Calculated properties

According to r²SCAN, intermetallic CaAg6Ga4 [P-6m2] has a colour CIELAB (L*) of 88, a colour CIELAB (a*) of -2, a colour CIELAB (b*) of 9 and a colour CIELAB (C*) of 9. At the r²SCAN level, intermetallic LaNiPt2Al4 [R-3m] shows a permittivity at 633 nm (ε1) of -2.4 and a permittivity at 633 nm (ε2) of 11. According to r²SCAN+U, radium niobium molybdenum oxide (Ra2NbMoO6) [Fm-3m] has an electrons per atom (filled shells, Nb 4d) of 2.7, a band centre from the valence band top (filled shells, Nb 4d) of -4.81 eV, an electrons per atom (filled shells, Mo 4d) of 4.1, a band centre from the valence band top (filled shells, Mo 4d) of -3.13 eV, an electrons per atom (filled shells, O 2p) of 5.1 and a band centre from the valence band top (filled shells, O 2p) of -3.50 eV. At the r²SCAN level, CaCu2Zn10 [Fmmm] shows a resistivity times mean free path along worst axis of 12.2 ×10⁻¹⁶ Ω m². At the r²SCAN level, intermetallic Sc6AuGa5 [Cmmm] shows a unscreened plasma energy of free electrons of 2.87 eV, a least unscreened plasma energy over polarisations of 2.50 eV, a lowest plasmon of 13.96 eV, a sunlight absorbed by an opaque piece of 44 %, a daylight through a 10 nm film of 22 % and a width of hyperbolic range of 0.00 eV. At the r²SCAN level, La2PtCu3 [Fmmm] shows a theoretical band gap with spin-orbit coupling of 0.00 eV. According to r²SCAN+rVV10, potassium silver rhenium chloride (KAgReCl6) [P-31c] has a net magnetic moment of 0.0 μB per atom. At the r²SCAN level, Ta2Ni2Ir [P4/mbm] shows a states at the Fermi level of 0.32 per eV per atom. According to r²SCAN, calcium palladium oxide (CaPdO3) [Cmcm] has a nearest neighbours (Pd–O) of 2.00 Å and a nearest neighbours (Ca–O) of 2.28 Å. At the r²SCAN+rVV10 level, Ba4I2SnTe [P2/m] shows a formation energy of -1.6 eV per atom. At the r²SCAN level, Nb6GaSb [Pm-3] shows a net magnetic moment of 0.1 μB per atom. According to r²SCAN, CaPdAsO6 [P312] has an interband ε2 (3 eV) of 3.5 and an interband ε2 (5 eV) of 4.2. According to r²SCAN, lanthanum aluminum germanide (La8Al3Ge9) [C2/m] has a volume of 25 Å³ per atom. According to r²SCAN, intermetallic Pt5Zn2Ga [Pbam] has a colour CIELAB (L*) of 85, a colour CIELAB (a*) of 0.00, a colour CIELAB (b*) of 5 and a colour CIELAB (C*) of 5. According to r²SCAN, Hf4AsP3 [R-3m] has a states at Fermi level with spin-orbit coupling of 0.39 per eV per atom. According to r²SCAN, intermetallic YPd2Cu [I4/mmm] has a states at the Fermi level per eV per atom of its element (Y 4d) of 0.46, a states at the Fermi level per eV per atom of its element (Pd 4d) of 0.071 and a states at the Fermi level per eV per atom of its element (Cu 3d) of 0.048.